crystal, space group, experiment, theory, calculated band gap [eV]
Tl2SiSe3, P-1, Tl2SiSe3 (phase not stated): band gap 2.1 eV, r2SCAN+rVV10, 1.73
orthorhombic KIr2O4, Pmmn, -, r2SCAN, 0.00
CuAsF6, C2/m, -, HSE06, 1.15
monoclinic strontium ferrate(VI), P2_1/c, -, HSE06, 3.12
monoclinic NaLiSc2Hf4S12, C2/m, -, r2SCAN, 1.71
Sr2Cu3TaO6, P63/mcm, -, HSE06, 3.19
tetragonal dinitrogen trioxide, P-42_1m, -, GW (G0W0 from r2SCAN), 6.90
trigonal Ti2SnO6, P-31m, -, HSE06, 3.53
tetragonal Na3LaH2O2, I4/mmm, -, HSE06, 4.54
trigonal YAgF4, P3, -, r2SCAN, 3.20
orthorhombic Ca4Ga6O12(O2), Cmc2_1, -, HSE06, 4.44
CsCuNpSe2S, Cmcm, -, HSE06, 1.71